Calculated properties

[HSE06] diamond cubic Si (Fd-3m), Au on Si's site, charge +1, spin 1, about Cs symmetry, nucleus: Si with 3 Si at 2.34 to 2.35 Å and 1 Au at 2.44 Å, 2.44 Å from the atom with the most spin (remark: the ground state is unsure; the isotropic part lacks core polarization): principal ²⁹Si hyperfine value (smallest in size) = -25.5 MHz, principal ²⁹Si hyperfine value (middle in size) = -26.9 MHz, principal ²⁹Si hyperfine value (largest in size) = -77.6 MHz